DFT results

compound; space group; case; functional; result; measured
Al5Ni2Nb(100) surface; I4/mmm, No. 139; d_slab = 7.9 Å; HSE06; density of states N(E) averaged over approximately EF ± 0.2 eV 0.267 states/eV per atom; -
NiSc7Br12; R-3, No. 148; neutral Ni on the Sc site (next to 6 Br), 40-atom supercell; PBEsol; "total magnetic moment per cell 1 Bohr magnetons; highest spin moment of any atom 0.998 Bohr magnetons"; -
Sn2Pt7Ba3; C2/m, No. 12; neutral Ba vacancy (20-fold site), 36-atom supercell; PBEsol; density of states N(E) averaged over approximately EF ± 0.4 eV 0.423 states/eV per atom; -
cubic ReO3; Pm-3m; -; PBEsol; "cell length a 3.746 Å; volumetric mass density 7.398 g/cm^3; avg. NN distance rNN 1.873 Å; mean separation ⟨d⟩ between rhenium and its 6 closest neighbors 1.873 Å"; a = 3.734 Å (simple cubic), density 7.424 g/cm³ (cubic, 293 K, X-ray density)